MnRhSb [F-43m], (111) surface, outermost layer Sb, subsurface Rh; r²SCAN; work function: 4.70 eV
La$_2$PdPtZn$_4$ [Amm2], (100) surface, outermost layer Zn, subsurface LaPd; r²SCAN; work function: 3.98 eV
Ta$_2$CSe$_2$ [P-3m1], (0001) surface, outermost layer Se, subsurface Ta; r2SCAN+rVV10; work function: 5.06 eV
UPdGa [P-62m], (0001) surface, outermost layer U$_3$Pd, subsurface Pd$_2$Ga$_3$; r²SCAN; work function: 3.13 eV
Yb3Pd2Ga9 [Immm], (011) surface, ending in half a plane of Ga over YbGa; r²SCAN; work function: 3.82 eV
Pb$_2$Bi$_2$Te$_5$ [P-3m1], (10-10) surface, outermost layer Te (out of BiTe$_2$), subsurface BiTe (out of BiTe$_2$) and Pb$_2$Te; r2SCAN+rVV10; work function: 4.70 eV
La2Au [Pnma], (101) surface, ending in La over La; r²SCAN; work function: 2.74 eV
Ba2Pd3AgIn4 [P-4m2], (001) surface, ending in Ba over In; r²SCAN; work function: 1.84 eV
Y5Ir3 [P4/ncc], (110) surface, ending in half a plane of Y over Y2Ir2; r²SCAN; work function: 3.06 eV
V$_7$Cr [I4/mmm], (001) surface, outermost layer 2 V, subsurface 2 V and VCr; r²SCAN; work function: 3.90 eV
ThTe [Pm-3m], (111) surface, outermost layer Te, subsurface Th; r2SCAN+rVV10; work function: 4.03 eV
SrAg$_2$InGe [Imm2], (001) surface, outermost layer half a plane of Ag, subsurface Sr; r²SCAN; work function: 3.34 eV
YAl2 [Fd-3m], (111) surface, ending in 3 Al over Y; r²SCAN; work function: 4.43 eV
CaVO$_3$ [C2/m], (110) surface, outermost layer O, subsurface V; r²SCAN; work function: 5.97 eV
La$_{16}$Al$_{13}$ [P-62m], (10-11) surface, outermost layer La$_2$Al (out of La$_3$Al$_2$), subsurface Al; r²SCAN; work function: 3.07 eV
Sc$_6$IrTe$_2$ [P-62m], (0001) surface, outermost layer Sc$_3$Te$_2$, subsurface Sc$_3$Ir; r²SCAN; work function: 3.29 eV